First-principles data

* the gas-phase reaction InCl2(acac) → InCl2 + acac, acac: acetylacetonato: a collision-limit estimate on CCSD(T)//PBE0-D3(BJ) (remark: not checked against measurements) log10 of an upper bound on the high-pressure rate constant in s⁻¹ at 200 °C -19.6, log10 of an upper bound on the high-pressure rate constant in s⁻¹ at 300 °C -12.5, log10 of an upper bound on the high-pressure rate constant in s⁻¹ at 400 °C -7.6
* 4H-carborundum [P63mc], B-for-C substitution (BC), 4H polytype, charge 0, spin 1/2, on the quasi-cubic site of C, about C1 symmetry, nucleus: Si with 3 C at 1.89 to 1.90 Å and 1 B at 1.92 Å, 1.92 Å from the atom with the most spin, mean of 2 alike: r2SCAN on HSE06 geometries Voronoi atomic spin population ρ 0.000 electrons
* GeH(SiH3)(OH)-SiH3 dissolved in water, prior to attack on the bond marked by the dash: ωB97M-V/SMD//B3LYP-D4 bond order (Wiberg) of the Ge–Si linkage to the departing fragment 0.96, central Ge atomic charge (IAO) 0.50 e, charge of the departing Si atom in the intrinsic atomic orbital basis 0.42 e, HOMO eigenvalue -9.269 eV, orbital energy of the possibly diffuse LUMO 0.856 eV
* the gas-phase reaction YBr3 + NH3 → YBr2(NH2) + HBr: PBE0-D3(BJ) (remark: not checked against measurements) enthalpy of reaction at 298 K 112.0 kJ mol⁻¹, reaction entropy at 298 K and 1 bar 10 J/(mol K)
* CH3O on the Al-terminated (110) surface of Al3Ti: rev-vdW-DF2 shortest O–Al bond length between adsorbate and surface 1.90 Å, intramolecular C–H bond length of the adsorbed species 1.10 Å, intramolecular C–O bond length of the adsorbed species 1.45 Å
* a-InGaZnO4 model prepared by cooling at 3 K/ps, O atom (bonded to 3 In and 1 Ga; 3.86 Å from the defect) at an O vacancy holding one H (charge +1; as H on metal; the missing O was bonded to 2 In and 1 Ga; nearest metals Ga at 1.8 Å, In at 2.0 Å, In at 2.4 Å, Zn at 3.2 Å and Zn at 3.3 Å): HSE06 on r2SCAN geometries (remark: such values missed their lab check; a learned potential made the glass) NQCC C_Q for ¹⁷O -2.66 MHz
* reaction C2HCl3(g) → CCl2CH(g) + Cl(g), parent molecule: trichloroethylene: PBE0-D3(BJ)//ωB97X-D3(BJ) (remark: not checked against measurements) energy required to break the bond at T = 0 K 4.03 eV
* zinc-blende gallium monoarsenide, Mg at an interstitial site (Mg_i), defect charge +2, carrier-phonon scattering not included: PBEsol (partly with r2SCAN force constants) + T-matrix and Boltzmann transport (remark: the same calculation in r2SCAN missed its lab check on dopants that give free carriers; the defect's scattering is probably a little low) phonon thermal conductivity at 300 K and a defect density of 1 × 10¹⁷ cm⁻³ 35.9 W/(m·K), phonon thermal conductivity at 300 K and a defect density of 1 × 10¹⁸ cm⁻³ 35.8 W/(m·K), κ_ph (T = 300 K, n_def = 1 × 10¹⁹ cm⁻³) 34.3 W/(m·K), lattice thermal conductivity (LTC) with 1 × 10^20 defects/cm^3 at T = 300 K 26.2 W/(m·K), κ_L at 300 K with 1 × 10²¹ defects/cm³ 14.0 W/(m·K)
* clean copper (111) surface, reaction PhSH → SPh* + H* (by S-H scission; PhSH = benzenethiol), lateral cell area: 0.88 nm²: RPBE//r2SCAN+rVV10 (remark: r2SCAN+rVV10 missed its lab check on barriers) activation barrier from the adsorbed state 0.91 eV, energy of the transition state with respect to the separated reactants 1.39 eV
* the aqueous cleavage of the Si-N bond of Si(NHSiH3)2(OH)-NHSiH3 (a cluster model of silicon nitride) by NH2OH (by its O), 3 further explicit waters, etchant at 1 mol/L, associative path: ωB97M-V/SMD//B3LYP-D4 (remark: this method missed its lab check; ωB97M-V's Si-N barriers are far below those from measured etch rates) effective activation Gibbs energy at 25 °C (maximum rise above the lowest preceding minimum, reactants included) 65.5 kJ mol⁻¹, log10 of the per-bond transition state theory rate in s⁻¹ at 25 °C in 1 M etchant 1.3, common logarithm of the per-bond second-order rate constant k_2 in L mol⁻¹ s⁻¹ (Eyring theory, 25 °C, infinite dilution) 1.3
* D019 Rh3Mo [P63/mmc]: RPBE + Boltzmann transport (remark: the same calculation in r2SCAN missed its lab check) ρ_ph along the a axis at 673 K 48.4 micro-ohm cm, electrical resistivity due to phonon scattering at 673 K, current along c 48.4 micro-ohm cm, average electrical resistivity over crystal directions at 673 K, phonon scattering only 48.4 micro-ohm cm
* Se on Mo's site in free-standing monolayer 2H-MoSe2: rev-vdW-DF2 favoured charge state q for E_F in the middle of the gap 0.00 e
* loss of I⁻ from AlBrI on gas-phase electron attachment to leave neutral AlBr: CCSD(T)//ωB97X-D3(BJ) (remark: not checked against measurements) thermochemical reaction threshold ΔE(0 K) -1.42 eV
* polar orthorhombic hafnium(IV) oxide [Pca21], C-for-O substitution (CO), charge +1, spin 1/2, on the O site with 4 Hf at a mean 2.18 Å, about C1 symmetry, nucleus: C with 1 O at 1.44 Å and 4 Hf at 2.22 to 2.51 Å, part of the defect and with the most spin: r2SCAN on HSE06 geometries (remark: the electron may be partly the host's own) Voronoi atomic spin population ρ 0.641 electrons
* bare W(100), one impact of a neutral 15 eV He atom, incident along the normal, on a line that passes 1.27 Å from W at the top and 1.01 Å from W 1.5 Å below the top, slab at 0 K: r2SCAN molecular dynamics (remark: not checked against measurements; one trajectory, not a mean) number of substrate bonds left broken 0.00
* SiClN(C(CH3)(NCH(CH3)2))(CH(CH3)2)* → iPr-amd* + SiCl* on the Co/Si-terminated CoSi(100) surface, iPr-amd: N,N'-diisopropylacetamidinate: harmonic transition-state theory on r2SCAN+rVV10//rev-vdW-DF2 (remark: the same calculation in rev-vdW-DF2 missed its lab check on barriers; the slab's lower magnetic state isn't used) log10(k_f/s⁻¹) at 200 °C 10.9, log10(k_f/s⁻¹) at 300 °C 11.2, log10(k_f/s⁻¹) at 400 °C 11.4, log10 of the reverse rate constant in s⁻¹ at 300 °C, per site at unit coverages 8.3